Computed values

When NH adsorbed on Mo(110) precovered with 7.1 NH per nm² (1.12 nm² cell) is calculated with rev-vdW-DF2 (remark: the layer rearranges into a higher form than its reference, and a lower one may exist; the layer has a lower arrangement that the search missed; the search may have missed a lower arrangement of the layer), the net Bader charge on the adsorbate is -0.93 e, the work function change on adsorption is -0.11 eV and the highest harmonic wavenumber of the adsorbate is 3345 cm-1.

When MoO(NH3)Cl3 adsorbed on Mo/N-terminated β-Mo2N(001) is calculated with rev-vdW-DF2, the net Bader charge on the adsorbate is -1.23 e, the work function change on adsorption (one adsorbate per 1.08 nm²) is -0.78 eV and the highest harmonic wavenumber of the adsorbate is 3471 cm-1.